PET-OMAD-S (machine-learned potential) gives Al1 Ga2 Mo3 Sb3 (Fmm2) ((100) in-plane biaxial strain of -2.4%) a volume per atom of 16.2 Å³ per atom.